DFT results

We ran HSE06 on RbTiIO₆ (P312, no. 149) and found that its calculated bandgap energy is 3.76 eV. When Y₆C₂Bi₃ (I4/mmm, no. 139) is calculated with r2SCAN+rVV10, the Y 4d projected DOS at the Fermi level (states/eV per Y atom) is 0.47, the C 2p projected DOS at the Fermi level (states/eV per C atom) is 0.084, the Bi 6s projected DOS at the Fermi level (states/eV per Bi atom) is 0.007 and the Bi 6p projected DOS at the Fermi level (states/eV per Bi atom) is 0.088.